DFT results

With DFT-r2SCAN, we obtain for TaRuIrCu (Pmmm, orthorhombic) a density of states within about 0.2 eV of the Fermi level of 0.887 states/eV per atom and a mean Fermi velocity of 2.818 10⁵ m/s.
Calculations on ordered ReS1.5Te0.5 (Pm, monoclinic) with optB88-vdW yield a density of states within about 0.2 eV of the Fermi level of 0.316 states/eV per atom.